First-principles data

compound  space group  theory  remark  result
tetragonal CsBa2Bi2O7  I4mm, No. 107  r²SCAN  -  Drude plasma frequency for E ∥ a 2.94 eV; plasma frequency along the b axis 2.94 eV; plasma frequency ωp along c 0.04 eV
orthorhombic CaCdSe2  Pmn2_1, No. 31  HSE06  -  calculated band gap Eg 2.65 eV
monoclinic Tb5AsSe5  C2/m, No. 12  r²SCAN  -  shear modulus 43 GPa; E 108 GPa
(110) tetragonal SrNdInO4 surface  I4mm, No. 107  r²SCAN  perhaps lowered by a distortion  surface energy σ 1.49 J/m²
orthorhombic Li2GeSe3  Cmc2_1, No. 36  r²SCAN  -  shear modulus 14 GPa; E 36 GPa
orthorhombic Ca3PdZn2  Pnma, No. 62  r²SCAN  -  average volume per atom 26.0 Å³/atom
(10-11) rhombohedral MgScAlO4 surface  R3m, No. 160  r²SCAN  -  surface energy σ 1.32 J/m²
orthorhombic CaTa2O6  -  HSE06, of the electrons alone, at long wavelengths  -  optical anisotropy Δn 0.152; optical refractive index 2.059
rhombohedral ZnAlSbTe  R3m, No. 160  r²SCAN+rVV10  -  a-axis lattice thermal conductivity at 300 K (r2SCAN, phonon BTE) 16.90 W m⁻¹ K⁻¹; phonon thermal conductivity along b at 300 K from r²SCAN Boltzmann transport calculations 16.90 W m⁻¹ K⁻¹; r2SCAN BTE lattice thermal conductivity along c at 300 K 15.23 W m⁻¹ K⁻¹; thermal-conductivity-weighted median phonon mean free path at 300 K from r2SCAN BTE calculations 98.4 nm; r2SCAN-BTE orientationally averaged lattice thermal conductivity at 300 K in the isotopically pure limit 16.92 W m⁻¹ K⁻¹; four-phonon scattering fraction for heat-carrying modes at 300 K from the Boltzmann transport equation with r2SCAN 16.0 %
orthorhombic DyAgSe2  P2_12_12_1, No. 19  r²SCANh  4f levels left out  calculated direct band gap 2.11 eV; calculated band gap including spin-orbit coupling 2.09 eV
Sc3S4  C2/m  r²SCAN+rVV10  -  difference in %R between polarizations (λ = 633 nm) 5 points; mean imaginary relative permittivity ε″ due to interband transitions in the 800–2500 nm range 5.2; average C_abs/V of a small sphere in water (λ = 700–1350 nm) 19.5 μm² per μm³; average C_abs/V of a small sphere in water (λ = 400–700 nm) 4.6 μm² per μm³
rhombohedral ordered Mg0.8Zn0.2Se  R3m, No. 160  evGW0 from r²SCAN  -  lowest direct quasiparticle bandgap at the evGW₀ level 3.83 eV